RPBE-D3//r2SCAN+rVV10 run on ClF3 on the (101) surface of α-cristobalite SiO2 carrying 4.9 Si–CH3 groups per nm², intact molecule, surface coverage 0.61 nm^-2 (remark: not checked against measurements; at best metastable, as a reacted form is lower in r2SCAN+rVV10) finished: adsorption energy, negative when adsorption is favourable = -0.34 eV
r²SCAN run on amorphous indium zinc oxide with an atomic In:Zn ratio of 1:3, Zn atom (bonded to 4 O; 3.16 Å from the defect) at an O vacancy holding one H (charge +1; as H on metal; the missing O was bonded to 1 In and 3 Zn; nearest metals Zn at 1.9 Å, In at 2.1 Å, Zn at 2.3 Å, Zn at 2.8 Å and Zn at 3.2 Å) (remark: such values missed their lab check; a learned potential made the glass; the sign means little, as η is near 1) finished: zinc-67 quadrupolar coupling C_Q = 22.0 MHz, η (EFG) = 0.93
LAK + Boltzmann transport run on Si-terminated fluorite NiSi2(111) with one adsorbed S atom per cell, cut with its top layer 0.78 Å above the next (Ni) layer, 151 Å² surface cell (remark: the same calculation in r2SCAN missed its lab check on pure metals) finished: diffusivity of surface scattering, 1 - p (0 if perfectly specular) = 0.529, (ρ_film − ρ0)·t/2 for a thick film with two identical surfaces = 16.58 μΩ cm nm, σ_diff per defect = 2.9 Å², Δ(ρd) at 1 defect/nm², relative to the clean surface = 0.90 μΩ cm nm
transition-state theory with Eckart tunneling on ωB97M-V//ωB97X-D3(BJ) run on gas-phase insertion NbH3Cp2 + SiH2 → NbH2(SiH3)Cp2 (remark: this method missed its lab check on rates; in ωB97M-V at 300 °C it's limited by collisions, so only an upper bound; overstated, as the saddle lies below the reactants; may be far slower at low pressure) finished: common logarithm of the high-pressure limiting rate coefficient in cm³ molecule⁻¹ s⁻¹ at 100 °C = -9.4, common logarithm of the high-pressure limiting rate coefficient in cm³ molecule⁻¹ s⁻¹ at 200 °C = -9.3, common logarithm of the high-pressure limiting rate coefficient in cm³ molecule⁻¹ s⁻¹ at 300 °C = -9.3, common logarithm of the high-pressure limiting rate coefficient in cm³ molecule⁻¹ s⁻¹ at 400 °C = -9.2
r²SCAN run on low-density non-crystalline InGaZnO4 (mass density 5.24 g/cm³), O atom (of a hydroxyl; neighbours In at 2.22 Å (which has 5 O), In at 2.23 Å (6 O), In at 2.41 Å (3 O); H at 0.972 Å; 0.97 Å from the defect) at interstitial H (charge -1; as a hydroxyl; nearest metals In at 2.5 Å, In at 2.7 Å, Zn at 2.8 Å, In at 2.8 Å and In at 3.1 Å) (remark: not checked against measurements; a learned potential made the glass; metals trap two of the electrons, and in HSE06 such forms are almost never as stable as charge +1; includes a lasting rearrangement of the glass; without the cell's charged background, about 0.2 eV higher per unit of positive charge; with the core hole its sign may differ) finished: initial-state contribution to the O 1s binding energy shift from the average over O atoms in the defect-free film = 0.98 eV, defect-induced initial-state shift in the O 1s binding energy of the same atom = 1.18 eV
HSE06 on r2SCAN geometries run on CdSe (cadmium selenide) in F-43m, glide on (111) with slip vector 1/2[1-10], glide-set plane (remark: not checked against measurements; the cell has little or no gap) finished: unstable stacking fault energy γ_usf with in-plane relaxation also allowed = 559 mJ/m²
LDA on r2SCAN geometries run on WSi2 (tungsten disilicide) in I4/mmm, shear displacement by [100] across the (011) plane, d = 0.98 Å between the atomic planes on either side of the cut (remark: not checked against measurements) finished: γus (normal relaxation only) = 2170 mJ/m²
RPBE run on adsorbed palladium cluster of 6 atoms on the clean Ti-terminated TiN(111) surface, without surface reaction (remark: the same calculation in r2SCAN+rVV10 missed its lab check; a larger cell may hold a lower, longer shape; the slab's magnetism may be an artefact) finished: energy of the heaped or upright form less the flat-lying form = 2.34 eV
r²SCAN run on Si_3≡Si• defect near the interface of the Al2O3/SiO2/Si(001) stack, d = 0.5 Å into Si, interface 1: upper Si(001)/SiO2 (remark: one site in one model; the same calculation in HSE06 failed its lab check) finished: defect level (0/-1) above EV of silicon = 0.55 eV
HSE06 run on HfZrO4 (HZO) in Pc, Pt replacing Hf (Pt_Hf), alloy with ordered site occupancies, energetically preferred defect structure taken separately for each charge (remark: not checked against measurements) finished: (+1/0) thermodynamic transition level above the valence band edge = 1.04 eV, pressure coefficient of the (+1/0) charge transition level with respect to the valence band edge = -6 meV/GPa, ∂(E_CBM − ε(+1/0))/∂P = 16 meV/GPa
rev-vdW-DF2 run on single-layer MoSe2 capped with one H-WSTe layer (S-W-Te, Te outermost) in AbA-CaC stacking order, stacking notation starts at the bottom, capitals mark anions, common in-plane lattice imposed on the layers (remark: not checked against measurements; sensitive to the choice of valence shells) finished: relative stacking energy (AbA BcB set to zero) = 7.30 meV per unit cell, interlayer gap Δz between the interfacial atomic planes = 3.072 Å
HSE06 at r2SCAN's lattice run on anatase TiO2 in I41/amd, N on O's site, charge -1, C2v symmetry, local vibrational mode: the only one (remark: its lab check passed, but had no case like this; may lie within the host's longitudinal optical band) finished: harmonic vibrational wavenumber = 916 1/cm
RPBE//r2SCAN+rVV10 run on Si0.5Ge0.5(100) (2×1) reconstruction with one Cl on each atom of the dimers, etch step (*Si)SiCl3 + H(g) → *Si• + SiHCl3(g) (H• breaking the last Si-Si back bond; once the site has reacted with 2 Cl2), A = 1.22 nm² per surface cell (remark: not checked against measurements; includes the strain of a crowded layer; one random arrangement of the alloy; other bonds change too) finished: E_rxn, isolated reactants to isolated products = -5.15 eV, reaction energy with products still adsorbed, relative to the separated reactants = -4.95 eV, energy change on desorption of the gaseous product = -0.19 eV
rev-vdW-DF2//r2SCAN+rVV10 run on clean C54-TiSi2(001), inhibitor layer of 3-hexyne (bound by hexyne → C6H9* + H*), slab cell with a surface area of 1.57 nm² (remark: r2SCAN+rVV10 missed its lab check on layers' densities and losses; the slab has a lower form) finished: incremental reaction energy per molecule from 0 to 0.6 molecules per nm² = -2.52 eV, incremental reaction energy per molecule from 0.6 to 1.3 molecules per nm² = -2.24 eV, incremental reaction energy per molecule from 1.3 to 1.9 molecules per nm² = -2.05 eV, incremental reaction energy per molecule from 1.9 to 2.6 molecules per nm² = -2.20 eV, incremental reaction energy per molecule from 2.6 to 3.2 molecules per nm² = -0.11 eV
binary-encounter-Bethe (BEB) theory on Hartree-Fock orbitals with an ωB97M-V threshold run on gaseous CHFClI, name: chlorofluoroiodomethane (remark: not checked against measurements) finished: maximum total EI cross section = 10.6 Å², electron kinetic energy at the ionisation cross-section peak (E_peak) = 70 eV
PBEsol on HSE06 geometries run on diamond cubic Si in Fd-3m, N on Si's site next to a vacancy of Si, charge 0, spin 1/2, about Cs symmetry, nucleus: Si with 3 Si at 2.33 to 2.34 Å, with the most spin (remark: the isotropic part lacks core polarization) finished: isotropic hyperfine interaction with the ²⁹Si nucleus = -222 MHz, b(²⁹Si) (A∥ = a + 2b) = -42.3 MHz
B2GP-PLYP-D3(BJ)//ωB97X-D3(BJ) run on dissociative ionization of gaseous CuF(NH2) to CuF⁺ + NH2 + 2e⁻ by electron impact (remark: not checked against measurements) finished: thermodynamic energy threshold E_thr at 0 K = 12.79 eV
rev-vdW-DF2 run on the reaction cyclo[C(CH2CH3)(SiCl3)CHCHCHCH]* → cyclo[C(CH2CH3)(SiCl2)CHCHCHCH]* + Cl* on Ni/Si-terminated NiSi(111) finished: Si-Cl bond length in the transition state (breaking bond) = 2.41 Å, absolute value of the transition-state imaginary frequency, frozen slab = 95 1/cm, net adsorbate charge at the transition state from Bader analysis = -1.51 e, E_ZPE(TS) − E_ZPE(IS) = -0.03 eV
ωB97M-V/SMD//B3LYP-D4 with no outer waters run on the aqueous conversion of [Ru(C6H4O2)2(H2O)2]⁻ (octahedral, doublet, ligand bound by 4 phenolic O) to [Ru(C6H4O2)(C6H5O2)(OH)(H2O)2]⁻ (octahedral, doublet, ligand bound by 3 phenolic O, protonated at phenolic O), balanced by liquid water; ligand, in any protonation state: catecholate (remark: not checked against measurements) finished: standard Gibbs free energy change at 25 °C = 22.9 kJ mol⁻¹
rev-vdW-DF2//r2SCAN+rVV10 run on β-ZrF4(-111) surface, reaction Zr(NMe2)* + 3 F* → Zr vacancy + ZrF3(NMe2)(g) at a top Zr atom (originally bonded to 6 F), A = 1.80 nm² per surface cell (remark: not checked against measurements) finished: E_des(etch product) = 2.34 eV
HSE06-D3(BJ)//r2SCAN+rVV10 run on hydroxylated monoclinic HfO2(001), with 7.6 bridging OH per nm², reaction O-H* + O-Hf(C5H5)(NMe2)2* → (O)2Hf(C5H5)(NMe2)* + HNMe2 (later ligand exchange; following O-H* + HfCp(NMe2)3 → O-Hf(C5H5)(NMe2)2* + HNMe2; the grafted Hf is bonded to two O and one OH of the surface), 1.06 nm² cell (remark: not checked against measurements) finished: reaction energy to the separated products = 0.10 eV, ΔE_rxn (separated products, best site found) = -0.03 eV, ΔEr to the adsorbed product state, prior to desorption = -1.22 eV, ΔE_des of the gaseous product = 1.32 eV
CCSD(T)//ωB97X-D3(BJ) run on the gas-phase ion-pair formation e⁻ + SnH3F → SnH3⁺ + F⁻ + e⁻ (remark: not checked against measurements) finished: thermodynamic energy threshold E_thr at 0 K = 9.33 eV
ωB97M-V//ωB97X-D3(BJ) run on gaseous GeF2I2, name: difluorodiiodogermane finished: vertical IP = 10.26 eV
B3LYP-D4/C-PCM run on intermediate in the aqueous cleavage of the Ga-As bond of Ga(OH)2(H2O)-AsH2 (a cluster model of GaAs) by water, 3 further explicit waters, in pure water, hydrolysis; at this point: with the bond whole and no new group other than water on the metal finished: Ga–As_LG distance (LG: leaving group) = 2.493 Å